{"compound": "monoclinic GaTe", "space_group": "C2/m", "system": "(20-1) surface, ending in Te over Te and Te, from the bulk band edges", "method": "r2SCAN+rVV10", "EA [eV]": 3.62}
{"compound": "trigonal BaMg₂Sb₂", "space_group": "P-3m1", "system": "substitutional O impurity at the Sb site", "method": "r2SCAN+rVV10 with HSE06 band edges", "charge-state transition level (1+/0) referenced to the VBM [eV]": 0.85, "charge-state transition level (1+/0) under the CBM [eV]": 0.51, "charge-state transition level (0/1-) referenced to the VBM [eV]": 1.32, "charge-state transition level (0/1-) under the CBM [eV]": 0.04}